Within HSE, N on O's site in amorphous InGaZnO4 (at an O site originally bonded to Zn at 1.91 Å, In at 2.09 Å, In at 2.18 Å, In at 2.27 Å) (remark: a learned potential made the glass; not checked against measurements, and a related check on crystals missed; one site in one model) is found to have a reaction energy Er for occupying the vacant O site from ½N2 (charge state going from 0 to -1, electron chemical potential at the CBM, negative if downhill) of 0.21 eV and a reaction energy Er for occupying the vacant O site from ½N2 (charge state going from +2 to -1, electron chemical potential at the CBM, negative if downhill) of -1.13 eV.